First-principles data

According to AM05, the (0001) surface plane of hexagonal SnPtMg<sub>2</sub> (space group P6<sub>3</sub>/mmc, hexagonal) (d<sub>slab</sub> = 12.6 Å) (remark: doubtful) has a density of states within about 0.2 eV of the Fermi level of 0.292 states/eV per atom.
According to PBEsol, a neutral Co vacancy defect (site 1 of 5) in tetragonal NiCo<sub>14</sub>Ir (space group P4/mmm, tetragonal) (32-atom simulation cell) has a mean outward shift of the defect site's first shell of neighbours of -0.030 Å and a largest shift of a host atom of 0.040 Å.